## Ag4Al3GaS8 [#5]
rMS-RPBEl results
remark: doubtful: it includes the strain energy of another functional's geometry
energy of mixing from AgGaS2 and AgAlS2 in the I-42d structure: 0.790 meV/atom